Q: What does PBEsol+DMFT give for Sn substituting for As in Zr6FeAs2 (P-62m) (1 in 6)?
A: The largest lasting moment of a d shell in the paramagnet is 0.337 μB and the largest instantaneous moment of a d shell is 1.790 μB.

Task: estimate the PBEsol+DMFT result for orthorhombic TaCrFe2Ir12 (Pmm2) (remark: not the ground state).
Answer: largest lasting moment of a d shell in the paramagnet 1.976 μB, largest instantaneous moment of a d shell 2.500 μB and mass enhancement of the quasiparticles 2.210

Q: What does PBEsol+DMFT give for a Sb-for-Si substitution (SbSi) in trigonal Fe2Si (diiron silicide) (P-3m1) (x_Sb = 8.33%)?
A: The largest lasting moment of a d shell in the paramagnet is 2.342 μB and the largest instantaneous moment of a d shell is 2.605 μB.

Q: What does PBEsol+DMFT give for a Ti-for-Nb substitution (TiNb) in tetragonal NbCoAl (I4mm) (1-in-9 replacement)?
A: The largest lasting moment of a d shell in the paramagnet is 0.411 μB and the largest instantaneous moment of a d shell is 1.747 μB.